First-principles data

With HSE06, we obtain for Sr on Hf's site next to a vacancy of O in HfZrO4 (space group Pc) (polar orthorhombic phase, Hf and Zr in alternate (001) planes, charge -1, spin 1/2, on the O site with 2 Hf and 1 Zr at a mean 2.11 Å, about C1 symmetry, nucleus: Zr with 6 O at 2.03 to 2.24 Å, with the most spin) (remark: the isotropic part lacks core polarization) a ⁹¹Zr anisotropic hyperfine coupling constant b (A∥ = a + 2b) of -14.9 MHz. With HSE06, we obtain for La on Zr's site next to Ta on Zr's site in monoclinic ZrO2 (space group P21/c) (charge +1, spin 1/2, about C1 symmetry, nucleus: Zr with 7 O at 2.01 to 2.71 Å, 2.71 Å from the atom with the most spin) (remark: hardly checked against measurements for such a metal; a lower, rearranged state exists; the isotropic part lacks core polarization) a ⁹¹Zr anisotropic hyperfine coupling constant b (A∥ = a + 2b) of 0.52 MHz.